DFT results

formula  symmetry  functional  number of 3p electrons per potassium atom in filled states  occupied K 3p band centre relative to the VBM [eV]  number of 6d electrons per americium atom in filled states  number of 5f electrons per americium atom in filled states  occupied Am 5f band centre relative to the VBM [eV]  number of 3p electrons per chlorine atom in filled states
AmK2Cl6  P21/c, no. 14  r²SCAN+rVV10  6.0  -11.69  2.2  6.0  -1.29  5.4